DFT results

| crystal | space group | theory | result |
|---|---|---|---|
| Al1 Co1 Si1 | Pnma | PET-OMat-S (machine-learned potential) | ΔE_f -0.5 eV atom⁻¹ |
| Cu3 Ni1 Te4 | P-43m | DFT (LDA) | DOS within ~0.2 eV of E_F 0.614 states/eV per atom |
| As4 Si1 Sn1 Zn2 | I-4 | DFT-r2SCAN | atomic volume 23 A^3/atom |
| Br1 H4 P1 | P4/nmm | EV93 | theoretical energy gap 4.4 eV |